At the GGA-PBEsol level, the (11-20) surface of LaSF in P-6m2 (4.1 Å film) shows an IP of 6.73 eV.

According to SG4, NaLi₂AgI₄(100) surface in I-42m (film thickness 16.5 Å) has an IP of 5.86 eV.

At the r²SCAN level, the (001) surface of YAlO3 in Pnma (5.2 Å film) shows an IP of 5.79 eV.

According to r2SCAN+D4, CsMgI₃(10-10) surface in P6₃/mmc (film thickness 21.1 Å) has an IP of 5.54 eV.

According to rVV10, a sheet of SbSeO in C2 (4 layers) has an IP of 5.00 eV.

According to r2SCAN+rVV10, Ba₂Zr₃O₈(110) surface in C2/m (film thickness 5.7 Å) has an IP of 5.20 eV.

According to vdW-DF2, KBa₂BiO₅(100) surface in Immm (film thickness 8.6 Å) has an IP of 3.88 eV.

At the N12 level, GaB₂P₃(100) surface in Imm2 (film thickness 8.4 Å) shows an IP of 5.29 eV.

According to r²SCAN, the (010) surface of Pb4SSeTe2 in C2/m (6.6 Å film) has an IP of 4.48 eV.

At the HSEsol level, a nanosheet of InSbSSe₂ in P3m1 (2L) (remark: doubtful) shows an IP of 5.07 eV.

According to GGA-PBEsol, the (100) surface of Gd2Te3 in Pnma (17.9 Å film) has an IP of 4.88 eV.

At the r²SCAN level, Cs₂AuBr₇(100) surface in I4/mmm (film thickness 15.9 Å) shows an IP of 6.56 eV.

At the HSE level, AgSbS₂(100) surface in P4mm (film thickness 5.5 Å) shows an IP of 5.78 eV.

According to GGA-PBEsol, BaFeO₆I(11-20) surface in P312 (film thickness 7.9 Å) (remark: not the ground state) has an IP of 5.38 eV.

At the r²SCAN level, Ag₂TeO₃(001) surface in P2₁/c (film thickness 10.8 Å) shows an IP of 5.04 eV.

According to HSE, Rb₂CdF₂Cl₂(100) surface in I4/mmm (film thickness 11.4 Å) has an IP of 6.95 eV.

At the r²SCAN level, the (100) surface of BaAgSF in P4/nmm (16.8 Å film) shows an IP of 4.03 eV.

At the HSE level, the (001) surface of Si in P21/m (15.7 Å film, hydrogen-capped) shows an IP of 4.58 eV.

At the vdW-DF3-opt1 level, a nanosheet of Ca₂PbI₆ in P-31m (1L) shows an IP of 6.66 eV.

According to r²SCAN, the (100) surface of CaHfS3 in Pnma (3.5 Å film) has an IP of 5.44 eV.

According to HSE, MgCd₃ZnTe₅(11-20) surface in R3m (film thickness 4.5 Å) has an IP of 6.01 eV.

At the GGA-PBEsol level, BaCuPS₄(100) surface in I-4 (film thickness 16.9 Å) shows an IP of 4.88 eV.

At the r²SCAN level, antifluorite Li₂O(110) surface (film thickness 4.9 Å) shows an IP of 4.96 eV.

At the r²SCAN level, CsLaTe₂(11-20) surface in R-3m (film thickness 9.4 Å) shows an IP of 4.42 eV.